- Hf3S5Te in P31m, No. 157, nanosheet, 4 layers: LDA theoretical bandgap energy 0.7 eV